First-principles data

| Compound | Symmetry | System | Theory | Result |
|---|---|---|---|---|
| Na3Tm5Ag2Te10 | P-3m1 | - | HSEsol | cell volume per atom 30.1 Å^3/atom |
| zinc blende boron nitride | - | - | r2SCANh | magnetic moment per atom 0.00 μB per atom |
| ordered Cs0.5Na0.5CrAs | P4/nmm, no. 129 | - | r2SCAN | density ρ 3.75 g/cm^3; signed distance to the hull of all other phases (positive above) 12 meV atom⁻¹; cohesion energy 2.83 eV per atom; electronic DOS g(E_F) 0.36 per eV per atom |
| NASICON-type Na4Zr2Si3O12 | - | - | G0W0 with the Bethe-Salpeter equation (from r2SCAN) | calculated E_g^opt (G0W0+BSE) 6.33 eV; lowest direct excitonic transition energy from G₀W₀ and the Bethe–Salpeter equation 6.33 eV; calculated exciton binding energy included in the optical gap 0.96 eV |
| Li2ZnS2 | P3m1, no. 156 | - | r2SCAN | cell volume per atom 16.5 Å^3/atom |
| LiMgCu | I4mm, no. 107 | - | r2SCAN | density ρ 3.38 g/cm^3; signed distance to the hull of all other phases (positive above) 78 meV atom⁻¹; cohesion energy 2.40 eV per atom; electronic DOS g(E_F) 0.34 per eV per atom |
| RbVCl6 | F-43m | - | PBE | density ρ 2.20 g/cm^3; signed distance to the hull of all other phases (positive above) 0 meV atom⁻¹; cohesion energy 3.14 eV per atom |
| Cu2ScF7 | I4/mmm, no. 139 | - | r2SCAN | cell volume per atom 18.5 Å^3/atom |
| Sr4SiI4 | P21/m, no. 11 | - | r2SCAN+rVV10 | E_f -1.45 eV per atom |
| Sr2As2O3Se2 | C2/c, no. 15 | - | r2SCAN | cell volume per atom 21.5 Å^3/atom |
| NiTiS3 | R-3 | - | r2SCAN | calculated E_g^dir 0.59 eV |
| Sr3WN3 | P63/m, no. 176 | - | PBEsol | cell volume per atom 20.2 Å^3/atom |
| Cs2KBiCl6 | P21/c | - | r2SCAN+rVV10 | magnetic moment per atom 0.00 μB per atom |
| Li2MnO2 | I212121, no. 24 | - | HSE06 | calculated energy gap 3.57 eV |
| ordered K0.8Na0.2AlTe2 | I-4, no. 82 | pair: K Na | a learned potential, in random cells that it relaxed and DFT didn't | chemical ordering energy from an ML potential on its own optimized structures, without DFT reoptimization 0.0 meV atom⁻¹ |
| SbOF (antimony(III) oxyfluoride) | Pnma, no. 62 | - | PBE | E_f -1.76 eV per atom |
| Rb2MnVF6 | Fm-3m, no. 225 | - | PBE | E_f -2.59 eV per atom |
| LaSiI | P-3m1, no. 164 | - | optB86b-vdW | density ρ 5.39 g/cm^3; signed distance to the hull of all other phases (positive above) -45 meV atom⁻¹; electronic DOS g(E_F) 0.33 per eV per atom |
| Rb5Nb4VO15 | P4, no. 75 | - | r2SCAN+rVV10 | magnetic moment per atom 0.00 μB per atom |
| FeRuF6 | R-3, no. 148 | - | r2SCAN+rVV10 | calculated energy gap 0.35 eV |
| U3AsN4 | P4/mmm, no. 123 | - | r2SCAN | E_f -1.58 eV per atom |
| CsHSO4 (cesium bisulfate) | P1, no. 1 | - | r2SCAN | calculated energy gap 6.29 eV |
| HfGa4 | P4/nmm, no. 129 | - | PBE | E_f -0.29 eV per atom |
| Ta2OsPtSn2 | I-42d | - | HSE06 | calculated energy gap 1.37 eV |